Calculated properties

1. gas-phase ion-pair formation e⁻ + GaMeBr2 → GaMeBr⁺ + Br⁻ + e⁻: B2GP-PLYP-D3(BJ)//ωB97X-D3(BJ) (remark: not checked against measurements) thermochemical onset at 0 K 7.37 eV
2. gas-phase dissociative electron attachment e⁻ + AlMe2(OCH2CF3) → AlMe(OCH2CF3)⁻ + CH3: r2SCAN-D4//ωB97X-D3(BJ) (remark: not checked against measurements) thermochemical onset at 0 K 1.99 eV
3. gas-phase reaction e + MoCl → Mo⁺ + Cl + 2e: ωB97M-V//ωB97X-D3(BJ) (remark: not checked against measurements) thermochemical onset at 0 K 10.76 eV
4. dissociative (e,2e) ionization of gas-phase IrO(OH) to OH⁺ and neutral IrO: CCSD(T)//ωB97X-D3(BJ) (remark: not checked against measurements; some of this molecule's thresholds have a large triples correction; a ground state's spin is unsure) thermochemical onset at 0 K 17.71 eV